DFT results

We ran PBE0 on S4 Ti1 Zr1 (C2/m) and found that its calculated band gap is 1.7 eV.
When Al2 N2 Ta1 Ti3 (P-3m1) (P-3m1 order with 17% unlike pairs) is calculated with r2SCAN, the ΔH_f is -1.2 eV atom⁻¹.
When GaBN2 (P3m1) (-2% biaxial strain in the (0001) plane) is calculated with HSE06, the calculated smallest direct gap is 4.584 eV and the direction-averaged hole mass m_h (harmonic mean) is 0.713 m_e.
We ran HSE03+SOC on Nb2TaSiGe5 (C2) (-1.2% biaxial strain in the (001) plane) (remark: doubtful) and found that its electronic density of states near the Fermi level (within about 0.2 eV) is 0.330 states/eV per atom.